low-k organosilicate glass (SiCOH) with a 2:3 CH3:Si ratio (Si₂₇C₁₈O₄₅H₅₄ supercell), reaction Si-O + HBr → Si-Br + H-O of one molecule with one Si-O bond, one typical bond, r = 1.61 Å, θ(Si–O–Si) = 145°, nearest neighbors of attacked Si: 4 O, of leaving O: 2 Si by r²SCAN on r²SCAN+rVV10 geometries (remark: the same calculation in r2SCAN+rVV10 missed its lab check on reaction energies; the glass is a bond-switching model) -> E(product) − E(empty glass) − E(free molecule) 0.88 eV
clean InP(001) with the (2×4) mixed-dimer reconstruction, reaction Zn(CH3)2(g) → ZnCH3* + CH3* (dissociative adsorption; ZnCH3 goes to the P atom and CH3 to the In atom) at the two atoms of one dimer (bare In and bare P), surface supercell of 2.77 nm² by r²SCAN+rVV10 (remark: not checked against measurements) -> E_ads before reaction (negative = bound) -0.60 eV, reaction energy relative to the separated reactants -1.17 eV
clean monoclinic HfO₂(1̄11) surface, surface O atom (bonded to H and 2 Hf; 0.1 Å above the adsorbate-free surface's top heavy atom) beside reacted acetic acid (split into C2H3O2 (on Hf) and H (on O)), surface coverage 0.76 nm⁻² by PBEsol ΔSCF on r²SCAN+rVV10 geometries (remark: its lab check passed, but had no case like this; other products may be lower) -> O 1s XPS peak position on a binding-energy scale zeroed at the adsorbate-free surface's vacuum level and calibrated with one measured line 537.25 eV, ΔEB(O 1s) relative to the substrate line 1.60 eV
non-crystalline In–Ga–Zn oxide with [In]:[Ga]:[Zn] = 2:3:1, O atom (bonded to 2 In, 1 Ga and 1 Zn; 3.43 Å from the defect) at an O vacancy holding one H (charge -1; as H on metal; the missing O was bonded to 2 In and 1 Ga; nearest metals Ga at 1.8 Å, In at 2.2 Å, In at 2.2 Å, Ga at 3.4 Å and In at 3.5 Å) by HSE06 on r²SCAN geometries (remark: such values missed their lab check; a learned potential made the glass; it may ionize in a larger cell; metals trap two of the electrons, and in HSE06 such forms are almost never as stable as charge +1; includes a lasting rearrangement of the glass) -> electric quadrupole coupling constant C_Q of the O-17 nucleus 2.64 MHz